DFT-HSE06 run on germanium-I, substitutional K dopant (K_Ge) finished: shortest K–Ge bond length, q = -1 = 2.78 Å, magnitude of the K displacement from its lattice site for defect charge -1 = 1.46 Å, shortest K–Ge bond length, q = -2 = 2.78 Å, magnitude of the K displacement from its lattice site for defect charge -2 = 1.44 Å, shortest K–Ge bond length, q = -3 = 2.85 Å, magnitude of the K displacement from its lattice site for defect charge -3 = 1.39 Å